Calculated properties

r2SCAN predicts that Pd3Bi in Pmmn has an ε′(633 nm) of -6.0 and a dielectric loss factor ε″ at 633 nm wavelength of 22.